Computed values

| Crystal | System | Method | Remark | Guest harm. vib. freq. (highest, glass fixed) [1/cm] | 2nd highest harmonic vibrational wavenumber of the guest in the rigid glass [1/cm] | Rigid-host harmonic frequency ω of guest mode 3 (in descending order of frequency) [1/cm] | 4th largest harmonic wavenumber of the guest species with the host immobilized [1/cm] | 5th largest harmonic wavenumber of the guest species with the host immobilized [1/cm] |
|---|---|---|---|---|---|---|---|---|
| amorphous SiO2 | one N2 molecule, at one cell's lowest site, centred 3.22 Å from the nearest atom of the undisturbed glass, closest contact N to O 3.15 Å, at rest | r2SCAN+rVV10 | a learned potential made the glass | 2490 | 100 | 80 | 80 | 60 |